Task: estimate the PBEsol result for MnFe2PdB2 in Cmm2 (+3% biaxial strain in the (100) plane, other dimensions held).
Answer: mean NN distance 2.208 Å, shortest Fe–neighbor distance in the first coordination shell 2.136 Å and distance from iron to the furthest atom in its first coordination sphere 2.871 Å

Task: estimate the PBEsol result for Be2Os in P63/mmc (on the lattice of Be2Fe).
Answer: mean NN distance 2.174 Å and average nearest-neighbor distance at the 16-coordinate Os site 2.447 Å

Q: What does PBE give for a 2D sheet of CuAlPBr (+1% biaxial strain in its plane)?
A: The mean NN distance is 2.365 Å, the z_max − z_min of the atomic positions is 3.670 Å, the shortest Al–neighbor distance in the first coordination shell is 2.221 Å and the distance from aluminum to the furthest atom in its first coordination sphere is 2.221 Å.

Task: estimate the PBE result for a 2D sheet of Zr2SnPtSe8.
Answer: mean NN distance 2.612 Å, z_max − z_min of the atomic positions 3.246 Å, lattice parameter along the a axis 7.573 Å, lattice constant b 13.08 Å and average nearest-neighbor distance at the 3-coordinate Se site 2.683 Å

Q: What does PBEsol give for TaW3 in Pm-3n (+2% biaxial strain in the (110) plane, other dimensions held)?
A: The mean NN distance is 2.645 Å, the shortest W–neighbor distance in the first coordination shell is 2.568 Å and the distance from tungsten to the furthest atom in its first coordination sphere is 3.176 Å.

Task: estimate the PBEsol result for Cu4NH in P-43m (+2.4% biaxial strain in the (001) plane, other dimensions held).
Answer: mean NN distance 1.689 Å, shortest N–neighbor distance in the first coordination shell 1.858 Å and distance from nitrogen to the furthest atom in its first coordination sphere 1.858 Å

Task: estimate the PBEsol result for antifluorite Mg2Pb (on the lattice of Mg2Sn).
Answer: mean NN distance 2.917 Å and average nearest-neighbor distance at the 8-coordinate Pb site 2.917 Å

Task: estimate the PBE result for W2B in I4/mcm (-3% biaxial strain in the (001) plane, other dimensions held).
Answer: mean NN distance 2.339 Å, shortest B–neighbor distance in the first coordination shell 2.339 Å and distance from boron to the furthest atom in its first coordination sphere 2.393 Å

Q: What does PBE give for ZnSnO3 in R-3 (on the lattice of ZnGeO3)?
A: The mean NN distance is 1.962 Å and the average nearest-neighbor distance at the 6-coordinate Sn site is 2.037 Å.

Q: What does r2SCAN give for MoB in I41/amd (+3% biaxial strain in the (100) plane, other dimensions held)?
A: The mean NN distance is 2.124 Å, the shortest B–neighbor distance in the first coordination shell is 1.875 Å and the distance from boron to the furthest atom in its first coordination sphere is 1.915 Å.

Task: estimate the PBEsol result for ScGaN2 in P3m1 (+1.8% shear strain between [11-20] and [0001]).
Answer: mean NN distance 1.993 Å, shortest N–neighbor distance in the first coordination shell 1.945 Å and distance from nitrogen to the furthest atom in its first coordination sphere 2.123 Å

Task: estimate the PBE result for Ga2NP in P3m1 (-3% biaxial strain in the (0001) plane, other dimensions held).
Answer: mean NN distance 2.057 Å, shortest N–neighbor distance in the first coordination shell 1.960 Å and distance from nitrogen to the furthest atom in its first coordination sphere 2.068 Å